C2SiTi (space group P6_3mc, No. 186), +0.75% uniaxial strain parallel to [11-20] | r2SCAN (remark: doubtful) | hole effective mass (harmonic mean over directions) 1.519 m_e